DFT results

DFT (r2SCAN) run on CoIrGa₂ [Fm-3m, no. 225] finished: largest spin moment within a sphere = 1.23 μB
DFT (r2SCAN) run on CoNiCuSi [F-43m] finished: largest spin moment within a sphere = 1.28 μB
DFT (r2SCAN) run on Li₈NpSe₆ [R-3, no. 148] finished: largest spin moment within a sphere = 3.05 μB
DFT (r2SCAN) run on Fe₅CoGe₆ [P2/m, no. 10] finished: largest spin moment within a sphere = 2.39 μB
r²SCAN+rVV10 run on Sr₂EuAsCl₃ [P4/mmm, no. 123] finished: largest spin moment within a sphere = 6.88 μB
r²SCAN+U+rVV10 run on RbCuCl₃ [Pbcn, no. 60] finished: largest spin moment within a sphere = 0.59 μB, best other order less best altermagnet = -0.3 meV per magnetic atom
DFT (r2SCAN) run on Ti₂S₃ [Cc, no. 9] finished: largest spin moment within a sphere = 0.30 μB, mean spin splitting in the top 1 eV of filled states = 0.028 eV, mean spin splitting in the bottom 1 eV of empty states = 0.030 eV, best other order less best altermagnet = 1.7 meV per magnetic atom
DFT (r2SCAN) run on full-Heusler Ru₂CrAl [Fm-3m, no. 225] finished: largest spin moment within a sphere = 1.67 μB
r²SCAN+U run on Co₃NbO₈ [Cc, no. 9] finished: largest spin moment within a sphere = 1.02 μB, mean spin splitting in the top 1 eV of filled states = 0.023 eV, mean spin splitting in the bottom 1 eV of empty states = 0.049 eV, best other order less best altermagnet = 0.0 meV per magnetic atom
r²SCAN+rVV10 run on RbTlNpTe₃ [P2₁/m, no. 11] finished: largest spin moment within a sphere = 3.62 μB
r²SCAN+U run on Sr₃Ti₂VO₉ [C2/m, no. 12] finished: largest spin moment within a sphere = 0.75 μB
r²SCAN+U run on Bi₂NiGeO₆ [R3, no. 146] finished: largest spin moment within a sphere = 1.69 μB
r²SCAN+U+rVV10 run on MnSO₄·4H₂O [P2₁/c, no. 14] finished: largest spin moment within a sphere = 4.28 μB, best other order less best altermagnet = -0.1 meV per magnetic atom
r²SCAN+rVV10 run on Ba2MnZrS5 [Cmc21] finished: largest spin moment within a sphere = 4.01 μB, best other order less best altermagnet = -49 meV per magnetic atom
DFT (r2SCAN) run on Cs₃RbAg₂F₉ [P-3m1, no. 164] finished: largest spin moment within a sphere = 0.63 μB
DFT (r2SCAN) run on Ti₂Co₂Zn [P4/mbm, no. 127] finished: largest spin moment within a sphere = 0.74 μB, mean spin splitting in the top 1 eV of filled states = 0.056 eV, mean spin splitting in the bottom 1 eV of empty states = 0.057 eV, largest spin polarisation of a current = 21 %, best other order less best altermagnet = 6.2 meV per magnetic atom